DFT results

Y4O3S3 (Pm) / DFT (PBEsol) / mean atomic volume 18 Å3/atom
ZrTiTe4 (P2/m) / PBE+D3(BJ) / mean layer spacing 6.447 Å
ordered Ta0.5Nb0.5Al3 (C2/m) / PET-OMat-S (machine-learned potential) / wavenumber of the lowest-lying optical phonon at the Brillouin zone centre (negative if imaginary) 133.8 cm-1
Al1 Ga2 N3 (P3m1), (11-20) slab, film thickness 9.5 Å / RPBE (remark: doubtful: it includes the strain energy of another functional's geometry) / surface formation energy 1.7 J/m²